Calculated properties

AlNbO4 (space group P2/c), (100) in-plane biaxial strain of -1% by GW (G0W0@PBEsol) -> computed Eg^dir 5.132 eV
Sc2TlO4F (space group C2/m) by DFT-LDA (remark: doubtful: it includes the strain energy of another functional's geometry) -> formation enthalpy -2.9 eV per atom